Calculated properties

compound & space group & case & functional & shortest He-Co interatomic distance [Å] & shortest He-Si interatomic distance [Å] \\
\hline
cobalt silicide CoSi & P2$_1$3 & interstitial He (He$_{\mathrm{i}}$), another low-energy site, He with 1 Co and 3 Si neighbors, 1.51 Å from the nearest ideal Co lattice position & r2SCAN & 1.77 & 1.87 \\